1. NaPbCl3 in Cmcm: r2SCAN+rVV10 conduction-band effective mass 0.58 mₑ